CHg3N2Ti9 in P-3m1
functional: optPBE-vdW
remark: doubtful: it includes the strain energy of another functional's geometry
E_f: -0.76 eV per atom

ScSe3Si in Cmc2_1
functional: MS-B86bl
remark: doubtful: it includes the strain energy of another functional's geometry
E_f: -0.85 eV per atom

I3OW in C2/m
functional: MS-PBEl
mean density of states in a window of roughly ±0.2 eV centred on EF: 0.772 states/eV per atom

C34H26 in P-1, at 1.5 GPa
functional: rVV10
unit-cell edge length a: 6.176 Å
unit-cell edge length b: 7.699 Å
lattice constant c: 11.16 Å
ρ: 1.398 g/cm3
mean NN distance: 1.131 Å
shortest bond length from H to its first coordination sphere: 1.087 Å